DFT results

transition-state theory on r2SCAN+rVV10 run on amorphous Si3N4 with surface densities of 4.3 NH2 and 4.3 NH per nm², tricarbonyl(trimethylenemethane)ruthenium adsorbed on a full inhibitor layer of trichloro(propyl)silane (bound by Si(nPr)Cl3 + H* → SiC3H7Cl2* + HCl; 2.6 per nm²), A = 1.16 nm², P = 10 Pa (remark: not checked against measurements; one patch of a glass that a learned potential made; the slab has a lower form; with estimated vibrations) finished: log10(θ) at adsorption-desorption equilibrium for the intact molecule, 250 °C, reactions ignored = -8.5
transition-state theory on rev-vdW-DF2//r2SCAN+rVV10 run on bare TiN(100) surface, tricarbonyl(trimethylenemethane)ruthenium adsorbed on a full inhibitor layer of acetic acid (bound by AcOH → C2H3O2* + ½ H2; 5.6 per nm²), less one molecule per cell,, A = 1.78 nm², P = 10 Pa (remark: not checked against measurements; with estimated vibrations) finished: log10(θ) at adsorption-desorption equilibrium for the intact molecule, 250 °C, reactions ignored = -5.9